Calculated properties

Compound & System & Functional & Remark & ⁶⁷Zn quadrupolar coupling constant C_Q [MHz] \\
\hline
amorphous InGaZnO4 & Zn atom (bonded to 5 O; to 4 O without the defect; 3.89 Å from the defect) at an O vacancy (charge +2; the missing O was bonded to 2 Ga and 1 Zn; nearest metals Zn at 1.9 Å, Ga at 2.1 Å, Ga at 2.7 Å, In at 3.6 Å and Ga at 3.8 Å) & HSE06 on r2SCAN geometries & such values missed their lab check; a learned potential made the glass; includes a lasting rearrangement of the glass; the sign means little, as η is near 1 & 13.1 \\